Simulation summary

1. cubic C (Fd-3m), complex formed by substitutional tin and a carbon vacancy, 0 charge state, S = 1, nearly D3d: r²SCAN on HSE06 geometries (remark: such values missed their lab check; not corrected for spin contamination) zero-field splitting D (spin-spin part only) 1048 MHz, size of the zero-field splitting E (spin-spin part only) 0.00 MHz
2. the aqueous cleavage of the Ge-O bond of Ge(OH)3-OH by water, 3 further explicit waters, in pure water, associative path: r²SCAN-D4/SMD//B3LYP-D4 (remark: this method missed its lab check) Gibbs energy barrier at 25 °C (largest rise from the reactants or any minimum reached first) 44.1 kJ/mol, log10 of the Eyring rate per bond in s⁻¹ (25 °C, in pure water) 5.1
3. HfZrO$_4$ (P-1), substitutional palladium impurity at the zirconium site, ordered phase of the alloy: HSE06 (remark: a charge may not be stable) zero phonon line (electron capture at charge -1) 3.03 eV, relaxation energy (electron capture at charge -1) 1.95 eV, mean phonon energy (electron capture at charge -1) 44 meV, classical barrier to nonradiative capture (electron capture at charge -1) 0.15 eV, emission peak if radiative (electron capture at charge -1) 1.07 eV, emission width at 300 K (electron capture at charge -1) 0.83 eV
4. the reaction HCOOH* → CHOH* + O* on Ru(0001) precovered with 1.3 dmbd per nm², 1.59 nm² cell, dmbd: 2,3-dimethylbutadiene: RPBE//rev-vdW-DF2 (remark: not checked against measurements; an adsorbed state may be short-lived) reaction energy (each species adsorbed separately) -0.17 eV
5. Nb3Al (Pm-3n), free-standing 0.77 nm diameter [111] nanowire, 24 atoms per repeat, as Al6Nb18, 300 K, current along the wire: r2SCAN (remark: not checked against measurements; magnetic here, unlike the bulk, perhaps spuriously; functionals differ widely on its moments) ballistic conductance (Fermi level shifted by -0.2 eV) 4.13 G₀, ballistic conductance (Fermi level shifted by -0.1 eV) 2.43 G₀, ballistic conductance (Fermi level shifted by +0.1 eV) 3.15 G₀, ballistic conductance (Fermi level shifted by +0.2 eV) 2.70 G₀
6. reaction SiCl4* → SiCl3* + Cl* on Si-terminated MnP-type RhSi(011) (axes b < a < c) precovered with 3.8 CH2CHCH2 per nm², slab area 1.58 × 10⁻¹⁴ cm² per cell: optB88-vdW//rev-vdW-DF2 (remark: the same calculation in rev-vdW-DF2 missed its lab check on clean surfaces' barriers; counts from the reactant's rearranged layer; the top may be too high, as its layer is in a higher form than the reactant's; the barrier may be too low, as DFT didn't follow the whole path) energy of the transition state relative to the gas-phase reactant 1.44 eV
7. cubic Si (Fd-3m), interstitial lanthanum atom at a 90° Shockley partial dislocation, Burgers vector 1/6⟨112⟩, line along ⟨110⟩, glide plane (111), core structure: glide set, with the single-period reconstruction, one defect per 15.4 Å of line: r2SCAN (remark: not checked against measurements) transition level above the bulk valence band (+2/+1, at the core) 0.24 eV, transition level above the bulk valence band (+1/0, in the bulk) 0.43 eV, transition level above the bulk valence band (0/-1, in the bulk) 0.70 eV
8. perovskite BaTiO3 with 1 Ca for Ba and 1 Zr for Ti in 8 formula units, one quasi-random cell, stress-free, space group R3m, pseudocubic axes a ≤ b ≤ c: LDA (remark: not checked against measurements; includes local shifts around the defects) mean polar displacement of Ti along a 0.093 Å, mean polar displacement of Ti along b 0.093 Å, mean polar displacement of Ti along c 0.093 Å
9. gaseous NiMe2(cod)⁺, doublet, rearranged, cation of: (1,5-cyclooctadiene)dimethylnickel: ωB97X-D3(BJ) shortest Ni-C distance 2.133 Å
10. cubic AlN (F-43m), Li interstitial at the (111) ISF, q = +1: r²SCAN (VASP) (remark: not checked against measurements; uncertain by about 0.02 eV from the potential step across the fault) segregation energy (on the lowest site in the fault, negative if bound, from the side of the polar fault on which the guest's energy is lower) 0.508 eV, segregation energy (on the lowest site near the fault, negative if bound, from the side of the polar fault on which the guest's energy is lower) 0.001 eV
11. bare tetragonal SrTiO3(001), SrO-ended, ordered monolayer of the thiol C8H18S (R-SH → RS* + H*, R = octyl, H* on a surface anion): optB88-vdW on rev-vdW-DF2 geometries (remark: not checked against measurements; a small difference, which magnifies errors; at one density or more, protons moved, so the layer isn't quite the equation's product) reaction energy per added molecule (on going from 3.30 to 4.95 per nm², negative if favourable) -1.8 eV
12. acid hydrolysis of the Ge–O bond in the GeO$_2$ cluster model Ge(OH)$_3$-OGe(OH)$_3$ by aqueous H$_3$O⁺, extra explicit waters: 4, etchant: 1 M, mechanism: associative, path: alternative to the lowest found: ωB97M-V/SMD//B3LYP-D4 (remark: this method missed its lab check; probably too high, as the hydronium must stay beside the bond) Gibbs energy barrier at 25 °C (largest rise from the reactants or any minimum reached first) 46.4 kJ/mol
13. cubic BN (F-43m), interstitial zinc atom, neutral charge state: r²SCAN + T-matrix (remark: not checked against measurements) lowest resonant phonon-scattering frequency (sharp or broad, from the scattering phase shifts) 6.1 THz
14. IrF$_6$ adsorbed on Si-terminated IrSi(011) (axes b < a < c) precovered with 7.6 Cl per nm², slab area 1.57 × 10⁻¹⁴ cm² per cell: rev-vdW-DF2 (remark: this method missed its lab check on clean surfaces) adsorption energy (negative if bound) -2.38 eV
15. reaction H2* → 2 H* on Al/Ir-terminated IrAl(110) precovered with 3.9 Al per nm², slab area 1.02 × 10⁻¹⁴ cm² per cell: harmonic transition-state theory on optB88-vdW//rev-vdW-DF2 (remark: the same calculation in rev-vdW-DF2 missed its lab check on clean surfaces' barriers) log10 of the forward rate constant in s⁻¹ (200 °C) -2.1, log10 of the forward rate constant in s⁻¹ (300 °C) 0.0, log10 of the forward rate constant in s⁻¹ (400 °C) 1.4, log10 of the backward rate constant in s⁻¹ (300 °C, per site at unit coverages) -8.2, log10 of the reaction probability per collision from the gas (300 °C) -11.7
16. zinc-blende ZnS (F-43m), complex formed by a substitutional chlorine impurity at the sulfur site and a sulfur vacancy, global-minimum configuration found for each charge state: HSE06 (remark: the pair may not be bound; not checked against measurements) lowest principal value of the elastic dipole (positive if it expands the crystal) (charge +3, Fermi level at the valence band top) 15.5 eV, middle principal value of the elastic dipole (positive if it expands the crystal) (charge +3, Fermi level at the valence band top) 16.3 eV, highest principal value of the elastic dipole (positive if it expands the crystal) (charge +3, Fermi level at the valence band top) 16.4 eV
17. the gas-phase ligand exchange RhH(CO)4 + Zn(C2H5)2 → Rh(C2H5)(CO)4 + ZnH(C2H5): ωB97X-D3(BJ) Rh-H distance (reacting bond in the first reactant) 1.58 Å, Rh-H Mayer bond order (reacting bond in the first reactant) 0.78, Hirshfeld charge on the Rh in the first reactant 0.16 e, Zn-C distance (reacting bond in the second reactant) 1.96 Å, Zn-C Mayer bond order (reacting bond in the second reactant) 0.97, Hirshfeld charge on the Zn in the second reactant 0.48 e
18. the gas-phase ligand exchange GeH4 + TiCl4 → GeH3Cl + TiHCl3: transition-state theory with Eckart tunneling on ωB97M-V//ωB97X-D3(BJ) (remark: not checked against measurements) log10 of the reaction probability per collision (100 °C, high-pressure limit) -23.5, log10 of the reaction probability per collision (200 °C, high-pressure limit) -19.2, log10 of the reaction probability per collision (300 °C, high-pressure limit) -16.4, log10 of the reaction probability per collision (400 °C, high-pressure limit) -14.5
19. a free-standing (111) film of 5 cation layers cut from cubic (Fm-3m) ZrO2, with 1 HF taken up on each face per 45 Å² cell: r²SCAN on r²SCAN+rVV10 geometries (remark: not checked against measurements; the film left that phase as it relaxed, and what it became depends on the search; sensitive to the arrangement of H) magnitude of the difference between its faces' vacuum levels 0.00 eV
20. Y at the Σ9 (221)[1-10] symmetric tilt grain boundary in bcc Mo, one solute atom per 0.89 nm²: RPBE (remark: only its sign in r2SCAN was checked against measurements) Rice-Wang change in the work of separation per solute atom (negative if embrittling) (solute at its most stable site on either fracture surface) -0.91 eV
21. V_O containing one H in amorphous In_3Hf_1Zn_2O_x, site-averaged: HSE06 (remark: a learned potential made the glass; not checked against measurements) lowest single-hop barrier (charge +1, from H on metal to a hydroxyl) 1.39 eV, lowest single-hop barrier (charge +1, H moves among the metals) 1.20 eV
22. Co_6 cluster on the clean wurtzite ZnO(10-10) surface: r²SCAN+rVV10 (remark: this method missed its lab check; reactions weren't searched for, so a lower one may exist) energy of a form that breaks surface bonds, relative to the lowest intact form -0.32 eV
23. polar orthorhombic HfO$_2$ (Pca2$_1$), substitutional carbon impurity at the oxygen site, charge +3, at a 4-fold site of O, C1 symmetry, local vibrational mode: the 2nd highest of 2, an asymmetric O-C-O stretch: r2SCAN (remark: its lab check passed, but had no case like this) harmonic wavenumber 973 cm-1, harmonic wavenumber (¹³C in place of ¹²C at the defect's C) 949 cm-1, harmonic wavenumber (¹⁸O in place of ¹⁶O at an O 1.40 Å from the defect's C) 961 cm-1
24. reaction Ir(CH2CHCHCH2)(Cp)* + O* → Ir(Cp)* + CH2CHCH(CH2)O* on Ir(100): rev-vdW-DF2 (remark: this method puts whole depositions too far uphill) reaction energy (each species adsorbed separately) -3.72 eV